Crystal & Space group & Case & Method & Remark & Energy relative to the most stable step site [eV] \\
\hline
Co & Fm-3m & adsorbed atomic Cl on the (111) surface, unreconstructed, with the B step (close-packed, with a triangular microfacet), on the vicinal (332) surface with terraces 11.3 Å wide, one Cl per 7.3 Å of step, with Cl at the step, bonded to 1 Co of the step's edge and 1 Co of the terrace & DFT-PBEsol & not checked against measurements; on a coarse k-mesh; may be a saddle & 0.54 \\
RuAl & Pm-3m & adsorbed atomic Cl on the (110) surface, unreconstructed, with the step along [1-11], on the vicinal (5 4 -1) surface with terraces 10.9 Å wide, one Cl per 10.3 Å of step, with Cl at the step, bonded to 1 Al of the step's edge, 1 Ru of the step's edge and 1 Ru of the terrace & DFT-PBEsol & not checked against measurements; on a coarse k-mesh; may be a saddle & 0.14 \\